Calculated properties

Task: estimate the HSE06 on r2SCAN geometries result for an H atom (neighbours Zn at 1.73 Å (which has 3 O), In at 2.06 Å (5 O), In at 2.29 Å (5 O); nearest O at 2.72 and 2.76 Å) at an O vacancy holding one H (charge -1; as H on metal; the missing O was bonded to 2 In and 2 Zn; nearest metals Zn at 1.8 Å, In at 2.1 Å, Zn at 2.1 Å, In at 2.4 Å and Ga at 3.3 Å) in InGaZnO₄ quenched into the amorphous state at 270 K ps⁻¹ (remark: such values missed their lab check, which had only other elements; a learned potential made the glass; it may ionize in a larger cell; metals trap two of the electrons, and in HSE06 such forms are almost never as stable as charge +1).
Answer: ²H C_Q 0.040 MHz and η (EFG) 0.70